DFT results

## A-type lanthanum(III) oxide, zinc-for-lanthanum substitution (ZnLa), charge 0, spin 1/2, about Cs symmetry, nucleus: La with 7 O at 2.31 to 2.70 Å, 2.7 Å from the atom with the most spin
HSE06 hybrid DFT results
remark: a lower, rearranged state exists; the isotropic part lacks core polarization
principal ¹³⁹La hyperfine value (smallest in size): -31.1 MHz
principal ¹³⁹La hyperfine value (middle in size): -31.3 MHz
principal ¹³⁹La hyperfine value (largest in size): 43.6 MHz